TiNbSi2As2 (space group P4mm), V substituting for Ti, 1 in 4 | OFR2 (remark: doubtful: it includes the strain energy of another functional's geometry) | substitution energy 0.73 eV
wolframite-type indium niobate, substitutional Sb on the In site, sublattice concentration 1/4 | HSE06 | calculated widest gap near the Fermi level 2.618 eV | calculated gap between filled and empty levels 2.618 eV
(11-20) ruthenium trioxide surface (space group P6322), 7.1-Å-thick slab | PBEsol | work function 6.59 eV
TiCo4Ni4 (space group I4/mmm) | EAM (force field) | shear modulus (Hill average) 65.79 GPa | Young's modulus (Hill average) 174.2 GPa | elastic constant C11 274.2 GPa | elastic constant C12 76.35 GPa | elastic constant C13 141.7 GPa | elastic constant C33 217.6 GPa
Nb4GaGe (space group P4/mcc), (101) surface, 6.0 Å film | HSE06 | density of states within about 0.2 eV of the Fermi level 0.542 states/eV per atom
(001) K2Pd3Te4 surface (space group Fmmm), 13.5-Å-thick slab | r2SCAN | mean distance to the nearest neighbour 2.879 Å | distance between the film's outermost nuclei 10.61 Å | shortest distance between two atoms 2.630 Å
UV2O6 (space group P-31m), substitutional Fe on the vanadium site, sublattice concentration 1/6 | HSE06 | net spin moment of the cell 15 μB | largest spin moment on one atom 4.043 μB
(100) LaTeSe2O surface (space group P4/nmm), 8.2-Å-thick slab | r2SCAN | work function 4.59 eV